When the gas-phase fragmentation reaction [ZnCl(NH$_{2}$)]⁺ → [NH$_{2}$]⁺ + ZnCl is calculated with ωB97M-V//ωB97X-D3(BJ) (remark: not checked against measurements), the 0 K dissociation energy is 5.21 eV. When outward diffusion of H at the Ni-terminated δ-Ni2Si(100) surface (axes b < a < c, 1.9 H atoms/nm², from its most stable site up to 2.15 Å deep to that on the surface, no tunneling) is calculated with RPBE + harmonic transition-state theory on rescaled rev-vdW-DF2 geometries and vibrations (remark: not checked against measurements), the log10 k (k in s⁻¹) at 200 °C is 12.0, the log10 k (k in s⁻¹) at 300 °C is 12.3 and the log10 k (k in s⁻¹) at 400 °C is 12.4. When an isolated Mo adatom on W(110) whose top layer contains Ni at a fraction of 1/4 is calculated with RPBE (remark: the same calculation in r2SCAN+rVV10 missed its lab check on metal adatoms; the added element's arrangement is assumed), the adatom binding energy relative to the free atom (negative = bound) is -5.102 eV. When the gas-phase EI fragmentation pathway RuOI + e⁻ → RuO + I⁺ + 2e⁻ is calculated with CCSD(T)//ωB97X-D3(BJ) (remark: not checked against measurements; some of this molecule's thresholds have a large triples correction; includes a large, rough spin-orbit shift; a ground state's spin is unsure), the thermochemical threshold at 0 K is 12.76 eV. When a C atom (bonded to O and Mo, and to Ir of the surface; one of 3 alike) of intact adsorbed Mo(CO)6 on adsorbate-free Ir(111) (θ = 0.98 nm⁻²) is calculated with RPBE ΔSCF on r²SCAN+rVV10 geometries (remark: not checked against measurements; at best metastable, as a reacted form is lower), the chemical shift ΔE$_{b}$ of the C 1s photoelectron line after adding the work function of the surface without adsorbates, taking C attached to O and Mo in gas-phase Mo hexacarbonyl as zero is -1.93 eV. We ran RPBE//r²SCAN+rVV10 on a neutral In atom on Si's site in clean Si(001)-2×1, with its top two layers of Ge (2.36 nm² cell) (remark: r2SCAN+rVV10 missed its lab check; includes a rearrangement of the surface) and found that its layer-9-to-layer-3 segregation energy, beneath-dimer-row position, negative values favour segregation is -0.76 eV and its energy of the atom in the fourth layer under a dimer row relative to the ninth layer is -0.29 eV. When the monoanion [Al(C$_{6}$H$_{4}$O$_{2}$)$_{2}$(H$_{2}$O)$_{2}$]⁻ in water solution (octahedral, singlet, ligand bound by 4 phenolic O; ligand, in any protonation state: catecholate) is calculated with ωB97M-V/SMD//B3LYP-D4 with no outer waters, the net atomic charge of aluminum from intrinsic atomic orbitals is 1.42 e, the mean intrinsic atomic orbital charge per catecholate ligand is -1.39 e, the ⟨q$_{IAO}$⟩ of the H₂O ligands is 0.18 e and the most positive IAO partial charge among the hydrogen atoms is 0.435 e. We ran RPBE on rescaled rev-vdW-DF2 geometries on C in place of one Si atom 2.1 Å below the Ru/Si-terminated CsCl-type RuSi(110) surface (C relaxes off the site) (remark: the same calculation in rev-vdW-DF2 missed its lab check on pure metals) and found that its reaction energy for C substitution on the Si site, consuming CH$_{4}$(g) and producing 2 H$_{2}$(g) and Si(s) is 4.40 eV and its energy of the impurity at this site relative to the same kind of site 4.2 Å deep (negative means more stable here) is 0.08 eV. When the surface reaction CH$_{3}$CH$_{2}$CH$_{2}$_ads → CH$_{3}$CH$_{2}$CH_ads + H_ads on single-crystal Ru(10-15) is calculated with harmonic transition-state theory on optB88-vdW//rev-vdW-DF2 (remark: the same calculation in rev-vdW-DF2 missed its lab check on barriers), the 200 °C forward rate constant, log10(k/s⁻¹) is 8.7, the 300 °C forward rate constant, log10(k/s⁻¹) is 9.5, the 400 °C forward rate constant, log10(k/s⁻¹) is 10.1 and the common logarithm of the rate constant of the back reaction in s⁻¹ per site, at 300 °C and unit coverages is 6.6. When the gas-phase dissociative ionization e⁻ + HfCl3(OSiMe3) → HfCl2(OSiMe3)⁺ (rearranged) + Cl + 2 e⁻ is calculated with B2GP-PLYP-D3(BJ)//ωB97X-D3(BJ) (remark: not checked against measurements), the thermochemical threshold at 0 K is 11.78 eV. When Re substitutional at the W site of freestanding single-layer 2H-WSe$_{2}$ is calculated with HSE06 (remark: such sites, shapes and spins missed their lab check), the net spin magnetic moment (q = +1) is 0.0 μB, the d(Re–Se) to the nearest neighbour at q = +1 is 2.50 Å, the net atomic charge of Re from Bader analysis, charge state +1 is 0.65 e, the net spin magnetic moment (q = 0) is 1 μB, the d(Re–Se) to the nearest neighbour at q = 0 is 2.47 Å and the net atomic charge of Re from Bader analysis, charge state 0 is 0.69 e. We ran RPBE ΔSCF on r²SCAN+rVV10 geometries on a C atom (in C2H6Al; bonded to 3 H and Al, and to Ru of the surface) of reacted AlHMe2 (split into C2H6Al (on Ru) and H (on Ru)) on clean (110) surface of RuAl (θ = 1.00 nm⁻²) (remark: its lab check passed, but had no case like this; other products may be lower) and found that its C 1s core-electron binding energy (CEBE) from E$_{F}$ on a scale anchored to one measured line is 283.59 eV. When the reaction Al-N + H2 → Al-H + H-N of one molecule with one Al-N bond in amorphous AlN (at one 2.04 Å bond picked for a low transition state, with the attacked Al bonded to 4 N, and the leaving N to 4 Al at angles of 87°, 114° and 116° to the bond) is calculated with r²SCAN on r²SCAN+rVV10 geometries (remark: not checked against measurements; a learned potential made the glass; the search is unsure in glasses with a metal), the encounter complex energy relative to the infinitely separated molecule and glass is 0.54 eV. When an In atom (bonded to 6 O; 4.00 Å from the defect) at interstitial H (charge -1; as H on metal; nearest metals In at 1.7 Å, Ga at 1.9 Å, Ga at 2.9 Å, In at 3.4 Å and In at 3.5 Å) in amorphous InGaZnO4 is calculated with r2SCAN (remark: such values missed their lab check, which had only other elements; a learned potential made the glass; usually not the lowest form at this charge), the ¹¹⁵In C_Q is -169 MHz and the quadrupolar asymmetry parameter η$_{Q}$ is 0.55. We ran r²SCAN with semicore states on an O atom (bonded to 3 In and 1 Zn at 1.99 to 2.28 Å) in amorphous In-Ga-Zn-O (In:Ga:Zn = 2:1:1) (quenched sample no. 6, free of defects) (remark: such values missed their lab check; a learned potential made the glass) and found that its ¹⁷O NMR quadrupolar coupling parameter C_Q is -2.23 MHz. When Cl at the Σ3 (110) twist grain boundary in bcc Mo (most stable site, one solute atom per 0.84 nm²) is calculated with r2SCAN, the distance from the Cl solute to the nearest Mo atom is 2.44 Å, the Bader charge on the Cl solute atom is -0.80 e and the V$_{Vor}$(Cl solute) is 15.9 Å3. We ran one-shot HSE06 on r²SCAN+rVV10 orbitals and geometries on a vacuum-separated Hf$_{0.5}$Zr$_{0.5}$O$_{2}$ (001) slab containing 6 cation planes and constructed from the non-centrosymmetric orthorhombic structure (space group Pca2_1) (polar axis c, Hf and Zr in alternate planes, 1×2 cell, with 2 × (OH⁻ added on the positive face and H⁺ added on the negative face), doped with 1 La for Hf and 1 interstitial H per 53 Å² cell, dopants in the outermost cation layer at the polarization's negative face) (remark: not checked against measurements) and found that its E$_{sol}$ vs. La$_{2}$O$_{3}$ (hexagonal, consumed), H$_{2}$O (consumed) and HfO$_{2}$ (monoclinic, released) is -2.076 eV per La. We ran RPBE//rev-vdW-DF2 on C–H bond cleavage of C5H6* to C5H5* and H* over Al-terminated Al$_{3}$Ta(110) and found that its activation energy from the adsorbed reactant is 0.66 eV and its apparent activation energy relative to the gas-phase reactant is 0.60 eV. When the reaction CHOH* → COH* + H* on Mo/N-terminated β-Mo2N(001) is calculated with harmonic transition-state theory on rev-vdW-DF2 (remark: this method missed its lab check on barriers; the program warned about an electronic state; only an estimate, as no saddle converged), the 200 °C forward rate constant, log10(k/s⁻¹) is 11.0, the 300 °C forward rate constant, log10(k/s⁻¹) is 11.4 and the 400 °C forward rate constant, log10(k/s⁻¹) is 11.6. We ran r²SCAN+rVV10 on an unsupported (001) nanosheet comprising 4 cationic layers of m-Hf$_{0.5}$Zr$_{0.5}$O$_{2}$ (P21/c) (interleaved Hf and Zr planes, top and bottom surfaces each with 2 H$_{2}$O adsorbed per 27 Å² cell) (remark: not checked against measurements; sensitive to the arrangement of H) and found that its mean bond distance of OH bridging 2 cations on the side with the lower vacuum level is 2.19 Å, its average Bader charge of OH bonded to 2 cations on the surface with the lower vacuum level is -0.70 e, its average cation–H$_{2}$O bond length for H$_{2}$O coordinated to 1 cation on the lower-vacuum-level face is 2.34 Å and its average Bader charge q(H$_{2}$O) at sites with 1 nearest-neighbour cation on the face of lower vacuum level is 0.02 e. When an unsupported (110) film with a thickness of 0.7 nm, made of tantalum (Ta) [Im-3m] (slab of 3 atomic layers, ordered N adlayer (6.5 atoms/nm²) on the top surface, 300 K, transport along [1-1-1]) is calculated with RPBE on rescaled r²SCAN geometries (remark: not checked against measurements), the ballistic conductance per unit width G/W is 7.95 G₀/nm, the ballistic conductance normalised to cross-sectional area is 0.870 ×10¹⁵ S/m², the ballistic conductance per area normalized to the bulk value is 0.515, the σ/σ$_{bulk}$ in the constant relaxation time approximation with τ = τ$_{bulk}$ is 0.288 and the ballistic conductance ratio G/G$_{clean}$ (same crystallographic direction) is 0.616. We ran PBEsol on an interstitial Sn atom in monoclinic hafnium oxide (in the lowest-energy configuration along its migration path) (remark: not checked against measurements) and found that its relaxation volume of the defect with charge 0 is 20.3 Å3. We ran LDA on a rutile TiO$_{2}$ supercell (8 formula units) with 1 Al and 1 Ta substituting for Ti atoms (most stable configuration found, (101)-oriented film coherently strained on IrO$_{2}$, P1 symmetry, axes of the ideal rutile cell, monodomain, 0 K, fixed strain) (remark: the same calculation in r2SCAN+rVV10 missed its lab check; for one orientation of the dopants; undoped rutile TiO2 comes out much too soft) and found that its mean static relative permittivity is 103, its through-thickness static relative permittivity is 102, its static κ along the a axis is 126, its ε$_{b}$(0) is 95.4 and its static permittivity parallel to the c axis is 86.9. When a surface O atom (bonded to 2 Si; 1.9 Å below the surface's top heavy atom; one of 12 alike) of α-cristobalite SiO2(101) with 4.9 single silanols per nm² is calculated with r²SCAN+rVV10, the d_O-Si is 1.61 Å.